Q: What does B3LYP-D4/C-PCM give for the intermediate in the aqueous cleavage of the Si-O bond of SiF-O at a corner of the cube Si8O12, whose other corners bear H (a cluster model of SiO2) by acid hydrolysis with H3O⁺ (3 further explicit waters, etchant at 1 mol/L, associative path; at this point: adduct)?
A: The length of the Si–O bond to the leaving group is 1.732 Å.

Q: What does B3LYP-D4/C-PCM give for the first reaction intermediate in the aqueous-phase scission of the Si–O linkage of SiF$_3$–OSiH$_3$ (modelling SiO$_2$) by F⁻ (4 further explicit waters, etchant at 1 mol/L, associative path; at this point: adduct)?
A: The length of the Si–O bond to the leaving group is 1.658 Å.

Q: What does B3LYP-D4/C-PCM give for the first transition state in the aqueous cleavage of the Si-O bond of Si(CH3)(OH)2-OSiH3 (a cluster model of a low-k organosilicate) by acid hydrolysis with H3O⁺ (2 further explicit waters, etchant at 1 mol/L, associative path; at this point: Si-O forms and H transfer)?
A: The length of the Si–O bond to the leaving group is 1.809 Å, the magnitude of the imaginary frequency ν‡ is 87 cm⁻¹, the silicon–oxygen separation along the forming bond is 2.243 Å and the angle between the forming bond and the leaving-group bond is 172 deg.

Q: What does B3LYP-D4/C-PCM give for the Si(OSiH$_3$)$_3$-OSiH$_3$ cluster model of SiO$_2$ at the second transition state of silicon–oxygen bond scission by H$_2$F$_3$⁻ in aqueous medium (3 further explicit waters, etchant at 1 mol/L, associative path; at this point: H transfer)?
A: The length of the Si–O bond to the leaving group is 1.869 Å and the magnitude of the imaginary frequency ν‡ is 385 cm⁻¹.

Task: estimate the B3LYP-D4/C-PCM result for the intermediate in the aqueous cleavage of the Si-O bond of Si(OH)3-OH by HF2⁻ (2 further explicit waters, etchant at 1 mol/L, associative path; at this point: adduct).
Answer: length of the Si–O bond to the leaving group 1.759 Å, Si–F bond distance (new bond) 1.757 Å and angle between the newly formed bond and the leaving-group bond 179 deg

Task: estimate the ωB97X-D3(BJ) result for the gas-phase reaction Si(OCH$_3$)$_4$ + HI → SiI(OCH$_3$)$_3$ + CH$_3$OH.
Answer: internuclear separation of the reacting Si–O bond in the first reactant 1.63 Å, Mayer bond order (MBO) of the reactive Si–O bond in the first reactant 1.21, Hirshfeld charge of Si in the first reactant 0.55 e, H–I bond length (reacting bond, second reactant) 1.61 Å and MBO(H–I) for the reacting bond in the second reactant 0.99

Q: What does B3LYP-D4/C-PCM give for the intermediate in the aqueous cleavage of the Si-O bond of Si(OH)3-OSi(CH3)3 (a cluster model of a silylated oxide or low-k film) by HF2⁻ (3 further explicit waters, etchant at 1 mol/L, associative path; at this point: adduct)?
A: The length of the Si–O bond to the leaving group is 1.864 Å, the Si–F bond distance (new bond) is 1.713 Å and the angle between the newly formed bond and the leaving-group bond is 179 deg.

Q: What does B3LYP-D4/C-PCM give for the second transition state in the aqueous cleavage of the Si-O bond of Si(C6H5)(OH)2-OSiH3 (a cluster model of a low-k film or a silane's monolayer) by water (helped by H3PO4) (3 further explicit waters, etchant at 1 mol/L, associative path; at this point: 2 H transfers)?
A: The length of the Si–O bond to the leaving group is 1.826 Å and the magnitude of the imaginary frequency ν‡ is 525 cm⁻¹.

Q: What does ωB97X-D3(BJ) give for the gas-phase protolysis SiCl2(OH)2 + H2O → SiCl(OH)3 + HCl?
A: The r_Si–O (new bond in product 1) is 1.62 Å, the Mayer bond order (MBO) of the newly formed Si–O bond in the first product is 1.29, the partial atomic charge (Hirshfeld) on Si in product 1 is 0.52 e, the H-Cl distance (new bond, second product) is 1.28 Å and the Mayer bond order of the new H-Cl bond in the second product is 0.99.

Q: What does B3LYP-D4/C-PCM give for the first transition state for acid hydrolysis with H$_3$O⁺ of the Si-O bond between Si(OSiH$_3$)$_2$(OH) and OH in a SiO$_2$ cluster model, in water (3 further explicit waters, etchant at 1 mol/L, associative path; at this point: Si-O forms)?
A: The length of the Si–O bond to the leaving group is 1.751 Å, the magnitude of the imaginary frequency ν‡ is 150 cm⁻¹, the silicon–oxygen separation along the forming bond is 2.313 Å and the angle between the forming bond and the leaving-group bond is 176 deg.

Q: What does ωB97X-D3(BJ) give for the reactant complex of the gas-phase ligand exchange Cu(dmap)2 + SiH3N(CH3)2 → Cu(N(CH3)2)(dmap) + SiH3OCH(CH2N(CH3)2)(CH3) (doublet; dmap: 1-dimethylamino-2-propoxide)?
A: The r(Si–O) for the bond made in the reaction is 2.64 Å and the Si-O MBO (bond formed on reaction) is 0.12.

Q: What does ωB97X-D3(BJ) give for the transition state of the gas-phase ligand exchange Si(OCH$_3$)$_4$ + SiH$_3$N(CH$_3$)$_2$ → Si(N(CH$_3$)$_2$)(OCH$_3$)$_3$ + SiH$_3$OCH$_3$ (step 1 of 2 along the singlet reaction coordinate)?
A: The r(Si–O) for the bond made in the reaction is 2.02 Å and the Si-O MBO (bond formed on reaction) is 0.42.

Q: What does B3LYP-D4/C-PCM give for TS2 of Si-O bond cleavage in the SiO$_2$ model cluster Si(OH)$_2$F-OSi(OH)$_3$ under aqueous acid hydrolysis with H$_3$O⁺ (6 further explicit waters, etchant at 1 mol/L, associative path; at this point: H transfer)?
A: The length of the Si–O bond to the leaving group is 1.854 Å and the magnitude of the imaginary frequency ν‡ is 367 cm⁻¹.

Task: estimate the B3LYP-D4/C-PCM result for aqueous Si(OH)3-OSi(CH3)3 (before any attack on the bond shown by the dash).
Answer: length of the Si–O bond to the leaving group 1.610 Å

Task: estimate the B3LYP-D4/C-PCM result for the intermediate in the aqueous cleavage of the Si-O bond of Si(OSiH3)2(O⁻)-OSiH3 (a cluster model of SiO2 in an alkali) by F⁻ (3 further explicit waters, etchant at 1 mol/L, associative path; at this point: adduct) (remark: continuum solvation is poor at so high a charge).
Answer: length of the Si–O bond to the leaving group 1.835 Å, Si–F bond distance (new bond) 1.752 Å and angle between the newly formed bond and the leaving-group bond 171 deg